At the r²SCAN level, the (110) surface plane of Nb2VMo [F-43m] (6.7 Å film) shows a mean NN distance of 2.691 Å, a geometric slab thickness excluding atomic radii of 4.601 Å and a shortest interatomic distance d_min of 2.642 Å. According to BLYP+D3, the (100) surface plane of LiCl2 [P-1] (17.5 Å film) (remark: doubtful: it includes the strain energy of another functional's geometry) has a surface energy σ of 0.27 J/m². According to r²SCAN, neutral antisite Se on the Te sublattice (site 1 of 3) in SnGe3SeTe3 [Pm] (32-atom cell) has an average outward displacement of the defect's nearest neighbors of -0.107 Å and a maximum host-atom displacement of 0.150 Å. At the SevenNet-l3i5 (machine-learned potential) level, the (110) surface plane of La3Cu [P4/mmm] (5.1 Å film) shows a surface energy σ of 0.44 J/m². According to SevenNet-l3i5 (machine-learned potential), a neutral Ni-site vacancy in TiNi2Si2 [I4/mmm] (25-atom cell, from the pure elements) has a ΔE_f of 0.84 eV. According to r²SCAN, a neutral Ta-site vacancy in Ta2Pd [Fmmm] (27-atom cell, Ta-rich) has a ΔE_f of 2.78 eV. According to r²SCAN, ZrV2O7 [Pa-3] has an a-axis lattice constant of 8.914 Å. In the lab, ZrV2O7 (Pa-3) shows a = 8.752 Å (cubic, ceramic, 298 K, X-ray diffraction). At the GGA-PBEsol level, the neutral Cd self-interstitial in AgCd3PS6 [Cc] (44-atom cell, from the pure elements) shows a ΔE_f of 1.03 eV. According to vdW-DF, Sn substituting for In in BaIn2Sb [P4mm] (1 in 16) (remark: doubtful: it includes the strain energy of another functional's geometry) has a ΔE_sub of 0.32 eV. At the PET-OMat-S (machine-learned potential) level, Ca3Ag2Zn [Cmmm] (remark: without LO-TO splitting) shows a maximum zone-center phonon frequency (no LO-TO splitting) of 167 cm⁻¹. According to WC, a neutral Ni-site vacancy in SrNi2Si [Pmmn] (32-atom cell) has a DOS near E_F (about ±0.4 eV) of 0.500 states/eV per atom. According to MVS, the (100) surface plane of SrTaIr [P4/nmm] (6.8 Å film) has a DOS near E_F (about ±0.2 eV) of 1.151 states/eV per atom. At the PET-OMat-S (machine-learned potential) level, SrMg2InGe [I4mm] shows a lowest ω_opt(Γ) (< 0 if imaginary) of 77.86 cm⁻¹. At the GGA-PBEsol level, neutral antisite Co on the Ta sublattice in TaCoSi [Pnma] (24-atom cell) shows a DOS near E_F (about ±0.4 eV) of 0.622 states/eV per atom, a spin polarization near E_F of -2.12 %, a net spin magnetic moment per cell of 1.512 μB and a largest local magnetic moment (spin contribution) of 0.979 μB. At the r²SCAN level, CuAuSn [I4/mmm] shows a DOS near E_F (about ±0.2 eV) of 0.283 states/eV per atom. According to r²SCAN, BaPt2Ga2 [I4/mmm] has a DOS near E_F (about ±0.4 eV) of 0.512 states/eV per atom. According to rMS-RPBEl, the (001) surface plane of AuAg3 [Cmcm] (9.4 Å film) (remark: doubtful: it includes the strain energy of another functional's geometry) has a surface energy σ of 0.75 J/m². At the GGA-PBEsol level, Nb2FeB2 [P4/mbm] shows a DOS near E_F (about ±0.4 eV) of 0.530 states/eV per atom, a spin polarization near E_F of 37.85 % and a largest local magnetic moment (spin contribution) of 1.622 μB. At the r²SCAN level, the neutral In self-interstitial in In3Se2S2 [R3m] (28-atom cell) shows a DOS near E_F (about ±0.4 eV) of 0.168 states/eV per atom. At the HSE06 level, the (100) surface plane of K2HOBr [P21/m] (19.0 Å film) shows a calculated direct gap E_g,dir of 4.792 eV. According to GGA-PBEsol, Cs2AgCoCl6 [P-3m1] has an E_f of -1.21 eV atom⁻¹. According to LDA, the (100) surface plane of Sc3Se2S [Immm] (9.4 Å film) has a work function of 3.41 eV. At the OFR2 level, neutral antisite Ta on the Ru sublattice (next to 4 Ta and 4 Ti) in Ti3Ta2NbRu6 [P-3m1] (36-atom cell, from the pure elements) (remark: doubtful: it includes the strain energy of another functional's geometry) shows a ΔE_f of 0.22 eV. At the LDA level, the (110) surface plane of MnRu5Al4 [P4/mmm] (6.3 Å film) shows a work function of 4.85 eV.